{"compound": "YMgCd(21-30) surface", "space_group": "P-62m", "method": "r²SCAN", "surface energy [J/m²]": 1.1}
{"compound": "Au6Cd8Al(10-11) surface", "space_group": "R-3", "method": "r²SCAN", "remark": "perhaps lowered by a distortion", "surface energy [J/m²]": 0.8}
{"compound": "Tl4As2O7", "space_group": "C2/c", "system": "(100) surface", "method": "r2SCAN+rVV10", "surface energy [J/m²]": 0.4}
{"compound": "Cu2MgIn2S5(221) surface", "space_group": "C2", "method": "r²SCAN", "surface energy [J/m²]": 0.6}
{"compound": "BaSrCeZrO6(110) surface", "space_group": "P-1", "method": "r²SCAN", "surface energy [J/m²]": 1.0}
{"compound": "potassium tungstate (K2WO4)", "space_group": "C2/m", "system": "(001) surface", "method": "r2SCAN+U", "surface energy [J/m²]": 0.3}
{"compound": "Ga2GeS(211) surface", "space_group": "I-42d", "method": "r²SCAN", "surface energy [J/m²]": 0.7}
{"compound": "Fe3Ga4", "space_group": "C2/m", "system": "(110) surface", "method": "r²SCAN", "surface energy [J/m²]": 1.5}
{"compound": "ThFe4Co(11-21) surface", "space_group": "P-6m2", "method": "r²SCAN", "surface energy [J/m²]": 2.0}
{"compound": "MgFeCo(101) surface", "space_group": "Imma", "method": "r²SCAN", "surface energy [J/m²]": 1.7}
{"compound": "Zn2Ti5N3(10-11) surface", "space_group": "R-3m", "method": "r²SCAN", "surface energy [J/m²]": 2.0}
{"compound": "HfZr7(21-30) surface", "space_group": "P-6m2", "method": "r²SCAN", "surface energy [J/m²]": 1.8}
{"compound": "Er2Pd3Ga5(132) surface", "space_group": "Cmc2_1", "method": "r²SCAN", "surface energy [J/m²]": 1.2}
{"compound": "Ga4SiO8(20-1) surface", "space_group": "C2/m", "method": "r²SCAN", "surface energy [J/m²]": 1.0}
{"compound": "SnAs2S6", "space_group": "R3", "system": "(2-1-16) surface", "method": "r2SCAN+rVV10", "surface energy [J/m²]": 0.3}
{"compound": "Sr2PdAl2(310) surface", "space_group": "C2/c", "method": "r²SCAN", "surface energy [J/m²]": 0.8}
{"compound": "PmMg(310) surface", "space_group": "Pm-3m", "method": "r²SCAN", "surface energy [J/m²]": 1.0}
{"compound": "HgZn2Se3(101) surface", "space_group": "Cc", "method": "r²SCAN", "surface energy [J/m²]": 0.3}
{"compound": "Nb3Mo13(12-32) surface", "space_group": "R-3m", "method": "r²SCAN", "surface energy [J/m²]": 3.1}
{"compound": "NaBaNb2O6", "space_group": "P4/mmm", "system": "(102) surface", "method": "r²SCAN", "surface energy [J/m²]": 1.1}
{"compound": "Y4As3", "space_group": "R-3m", "system": "(01-15) surface", "method": "r²SCAN", "surface energy [J/m²]": 0.8}
{"compound": "ScPt2In2(011) surface", "space_group": "Pmmn", "method": "r2SCAN+rVV10", "surface energy [J/m²]": 1.4}
{"compound": "hexagonal Al4SiC4(0001) surface", "method": "r²SCAN", "surface energy [J/m²]": 1.1}
{"compound": "HfSnO4(110) surface", "space_group": "Cmmm", "method": "r²SCAN", "surface energy [J/m²]": 1.4}